{"compound": "ZnGaInO4", "space_group": "P2/m", "system": "defect pair of a nitrogen-on-oxygen substitution and antisite zinc on the gallium sublattice (NO–ZnGa), Ga and Zn ordered in rows, charge +1, spin 1/2, on the O site with 2 Ga and 2 Zn at a mean 1.99 Å, about Cs symmetry, nucleus: In with 6 O at 2.11 to 2.21 Å, 2.97 Å from the atom with the most spin", "method": "HSE06", "remark": "this charge is never the stable one; the isotropic part lacks core polarization", "¹¹⁵In isotropic hyperfine constant [MHz]": -37.8, "¹¹⁵In dipolar hyperfine coupling T (A∥ = A_iso + 2T) [MHz]": -0.85}
{"compound": "bixbyite In2O3", "space_group": "Ia-3", "system": "interstitial O next to interstitial O, charge +1, spin 1/2, about C1 symmetry, nucleus: In with 6 O at 2.13 to 2.24 Å, 4.89 Å from the atom with the most spin", "method": "DD-PBE0 on HSE06 geometries", "remark": "the isotropic part lacks core polarization", "¹¹⁵In isotropic hyperfine constant [MHz]": -3.60, "¹¹⁵In dipolar hyperfine coupling T (A∥ = A_iso + 2T) [MHz]": 0.52}
{"compound": "zinc blende InP", "space_group": "F-43m", "system": "indium vacancy defect (VIn), charge -1, spin 1, about C2v symmetry, nucleus: In with 4 P at 2.55 to 2.57 Å, 2.56 Å from the atom with the most spin, mean of 6 alike", "method": "PBEsol on HSE06 geometries", "remark": "a lower, rearranged state exists; the ground state is unsure; the isotropic part lacks core polarization", "¹¹⁵In isotropic hyperfine constant [MHz]": -34.1, "¹¹⁵In dipolar hyperfine coupling T (A∥ = A_iso + 2T) [MHz]": 1.55}